Within ωB97M-V/C-PCM//B3LYP-D4, the aqueous cleavage of the Si-Si bond of SiH3-SiH3 (a cluster model of silicon) by water (direct mechanism in pure water, no adduct, 3 extra explicit H2O) (remark: this method missed its lab check; in ωB97M-V/SMD it lies below a neighboring minimum, so is no barrier from that side) is found to have a Gibbs energy ΔG at 25 °C of transition state 2 (2 hydrogen transfers) referenced to infinitely separated reactants of 116.3 kJ mol⁻¹.
the aqueous cleavage of the Si-O bond of Si(OH)3-OSiF3 (a cluster model of SiO2) by water (helped by H3PO4) (3 further explicit waters, etchant at 1 mol/L, associative path) was studied in ωB97M-V/SMD//B3LYP-D4 (remark: this method missed its lab check; in ωB97M-V/SMD it lies below a neighboring minimum, so is no barrier from that side), where its Gibbs free energy of the second transition state (H transfer) relative to the separated reactants at 25 °C equals 58.5 kJ mol⁻¹.
the aqueous cleavage of the Si-O bond of SiF3-OB(OH)3⁻ (a cluster model of borosilicate glass) by HF with H3O⁺ (3 more waters included explicitly, 1 mol dm⁻³ etchant with its components already associated, proceeds associatively) was studied in ωB97M-V/C-PCM//B3LYP-D4 (remark: this method missed its lab check; in ωB97M-V/SMD it lies below a neighboring minimum, so is no barrier from that side), where its Gibbs free energy of the second transition state (H transfer) relative to the separated reactants at 25 °C equals -46.9 kJ mol⁻¹.
the aqueous cleavage of the Si-O bond of Si(OSiH3)2(CH3)-OSiH3 (a cluster model of a low-k organosilicate) by H2F3⁻ (3 further explicit waters, etchant at 1 mol/L, associative path) was studied in LC-ωPBE-D3(BJ)/SMD//B3LYP-D4 (remark: this method missed its lab check; in ωB97M-V/SMD it lies below a neighboring minimum, so is no barrier from that side), where its Gibbs free energy of TS2 (Si–O bond cleavage with 2 H transfers) relative to the separated reactants at 25 °C equals 65.6 kJ mol⁻¹.
the aqueous cleavage of the Si-N bond of Si(NH2)2(OH)-NHSiH3 (a cluster model of silicon nitride) by water (helped by H2SO4) (3 further explicit waters, etchant at 1 mol/L, its parts already together, associative path) was studied in LC-ωPBE-D3(BJ)/SMD//B3LYP-D4 (remark: this method missed its lab check; in ωB97M-V/SMD it lies below a neighboring minimum, so is no barrier from that side), where its Gibbs free energy of the second transition state (H transfer) relative to the separated reactants at 25 °C equals -68.5 kJ mol⁻¹ and its ΔG(TS4) vs. separated reactants (H transfer, 25 °C) equals -65.9 kJ mol⁻¹.
Within ωB97M-V/C-PCM//B3LYP-D4, the aqueous cleavage of the In-Sb bond of In(OH)2(H2O)-SbH2 (a cluster model of InSb) by water (3 further explicit waters, in pure water, hydrolysis) (remark: this method missed its lab check; no saddle was found, so a constrained structure stands in for it; includes the metal's uptake of water; the metal may hold too few waters) is found to have a G(TS2) − G(separated reactants) for the In–Sb bond-breaking step at 25 °C of 72.7 kJ mol⁻¹.
Within r2SCAN-D4/SMD//B3LYP-D4, the aqueous reaction of water with the GaP model cluster Ga(OH)2(H2O)-PH2 that breaks the Ga–P bond (microsolvated by 3 additional waters, hydrolysis in pure water) (remark: this method missed its lab check; in ωB97M-V/SMD it lies below a neighboring minimum, so is no barrier from that side; includes the metal's uptake of water; the metal may hold too few waters) is found to have a G(TS2) − G(separated reactants) for the Ga–P bond-breaking step at 25 °C of -2.0 kJ mol⁻¹.
the aqueous cleavage of the Ge-Si bond of Ge(OSiH3)(SiH3)2-SiH3 (a cluster model of SiGe under its native oxide) by F⁻ (3 further explicit waters, etchant at 1 mol/L, associative path) was studied in ωB97M-V/SMD//B3LYP-D4 (remark: this method missed its lab check; in ωB97M-V/SMD it lies below a neighboring minimum, so is no barrier from that side), where its Gibbs energy of the second transition state relative to the separated reactants (Ge-O forms and Ge-Si breaks, 25 °C) equals 131.8 kJ/mol.
Si(OSiH3)(CH3)2–OSiH3 + H3O⁺(aq) (Si–O acid hydrolysis, low-k OSG cluster model) (explicit solvation by 3 further H2O, 1 mol dm⁻³ etchant, by an associative mechanism) was studied in PBE0-D3(BJ)/SMD//B3LYP-D4 (remark: this method missed its lab check; in ωB97M-V/SMD it lies below a neighboring minimum, so is no barrier from that side; probably too high, as the hydronium must stay beside the bond), where its G(TS2) − G(separated reactants) for the Si–O bond-breaking step at 25 °C equals 83.9 kJ mol⁻¹.
the aqueous cleavage of the Si-O bond of Si(OSiH3)2F-OSiH3 (a cluster model of SiO2) by water (helped by NH4⁺) (explicit solvation by 3 further H2O, 1 mol dm⁻³ etchant, by an associative mechanism) was studied in ωB97M-V/C-PCM//B3LYP-D4 (remark: this method missed its lab check; in ωB97M-V/SMD it lies below a neighboring minimum, so is no barrier from that side), where its Gibbs free energy of the second transition state (H transfer) relative to the separated reactants at 25 °C equals 72.5 kJ mol⁻¹, its free energy of the H-transfer transition state TS3 relative to the isolated reactants at 25 °C equals 75.8 kJ mol⁻¹ and its ΔG_TS4 relative to the sum of the isolated reactants (Si-O scission, T = 25 °C) equals 70.2 kJ mol⁻¹.
aqueous Si-O scission with the HF/H3O⁺ pair as the etchant (Si(OH)3-OSi(OH)F2 cluster for SiO2) (3 more waters included explicitly, 1 mol dm⁻³ etchant with its components already associated, proceeds associatively) was studied in LC-ωPBE-D3(BJ)/SMD//B3LYP-D4 (remark: this method missed its lab check; in ωB97M-V/SMD it lies below a neighboring minimum, so is no barrier from that side), where its Gibbs free energy of the second transition state (H transfer) relative to the separated reactants at 25 °C equals 28.2 kJ mol⁻¹.
the aqueous cleavage of the Si-N bond of Si(CH3)(NH2)2-NHSiH3 (a cluster model of SiCN) by HF2⁻ (3 further explicit waters, etchant at 1 mol/L, associative path) was studied in LC-ωPBE-D3(BJ)/SMD//B3LYP-D4 (remark: this method missed its lab check; in ωB97M-V/SMD it lies below a neighboring minimum, so is no barrier from that side), where its Gibbs energy ΔG at 25 °C of transition state 2 (2 hydrogen transfers) referenced to infinitely separated reactants equals 48.0 kJ mol⁻¹ and its free energy of the H-transfer transition state TS3 relative to the isolated reactants at 25 °C equals 46.5 kJ mol⁻¹.